Crystal  Case  Method  Hirshfeld spin population on the dimethylamine ligand
gaseous LaCl3(NHMe2)⁻  doublet, anion of: trichloro(dimethylamine)lanthanum  ωB97X-D3(BJ)  0.05